First-principles data

formula  symmetry  system  theory  softest optical mode frequency at q = 0 (negative if unstable) [cm⁻¹]  ⟨ε∞⟩  directionally averaged long-wavelength refractive index
yavapaiite-type SrGeP₂O₈  C2/m  +1% uniaxial strain along [010], other dimensions held  DFT (r2SCAN)  54.53  2.803  1.674